First-principles data

1. trigonal Nb4SeS7 in P3m1: DFT (LDA) (remark: doubtful: it includes the strain energy of another functional's geometry) alloy formation enthalpy from the P-3m1 parent compounds NbSe2 and NbS2 0.427 meV/atom